Calculated properties

compound & symmetry & system & method & shortest As–Zn bond length, q = +1 [Å] & off-center displacement of As (charge state +1) [Å] & shortest As–Zn bond length, q = 0 [Å] & off-center displacement of As (charge state 0) [Å] \\
\hline
ordered Mg₀.₁₂₅Zn₀.₈₇₅Se & F-43m, #216 & substitutional arsenic impurity at the selenium site (As_{Se}), ordered alloy, 16e, Zn×4 at 2.47 Å on average & r²SCAN & 2.39 & 0.71 & 2.39 & 0.05 \\